Calculated properties

At the r2SCAN ΔSCF on r2SCAN+rVV10 geometries level, a Ti atom (in C9H21O3Ti; bonded to 3 O, and to 2 O of the surface) of the adsorbed product of the step Ti(OiPr)4 → Ti(OiPr)3* + OiPr* on bare TiO₂ anatase (101) surface (θ = 0.86 nm⁻²) (remark: its lab check passed, but had no case like this; the product may have lower forms; less sure for a transition metal in a compound) shows a core-level Ti 2p3/2 binding-energy shift (relative to the substrate's own line) of -0.07 eV, an initial-state part of the Ti 2p3/2 shift (relative to the substrate's own line) of -0.24 eV and a final-state (screening) part of the Ti 2p3/2 shift (relative to the substrate's own line) of 0.17 eV.
According to PBEsol ΔSCF on r2SCAN+rVV10 geometries, a surface Ti atom (bonded to 7 Si, and to N of the adsorbate; 0.2 Å above the adsorbate-free surface's top heavy atom; one of 2 alike) beside intact adsorbed Ta(NtBu)(NEt2)3 on clean C54 TiSi₂(001) surface (θ = 0.64 nm⁻²) (remark: its lab check passed, but had no case like this; the thin slab distorts; the surface is metastable, as it has a lower form; partly dissociated, with a bond stretched by over 18%; at best metastable, as a reacted form is lower; a bond of the surface opens) has a core-level Ti 2p3/2 binding-energy shift (relative to the substrate's own line) of 0.67 eV.
According to RPBE ΔSCF on r2SCAN+rVV10 geometries, a surface Ti atom (bonded to 5 N, and to Si of the adsorbate; 0.1 Å below the adsorbate-free surface's top heavy atom; one of 2 alike) beside the adsorbed product of the step SiCl3* → SiCl2* + Cl* (earlier: Si2Cl6 dissociates at its bond to SiCl3; SiCl3 = trichlorosilyl) on bare TiN(100) (coverage 0.86 per nm²) (remark: its lab check passed, but had no case like this; the program warned about the relaxation's electronic state; the product may have lower forms) has a core-level Ti 2p3/2 binding-energy shift (relative to the substrate's own line) of -0.10 eV.
At the PBEsol ΔSCF on r2SCAN+rVV10 geometries level, a Ti atom (in a molecule with no bond to the surface; bonded to 4 Br) of intact adsorbed TiBr4 on amorphous SiO2 with 4.1 OH per nm² (coverage 0.69 per nm²) (remark: not checked against measurements; one small patch, and a learned potential made the glass; the surface is metastable, as it has a lower form; less sure for a transition metal in a compound) shows a core-level Ti 2p3/2 binding-energy shift (relative to Ti bonded to 4 Br in gaseous TiBr4) of -0.70 eV.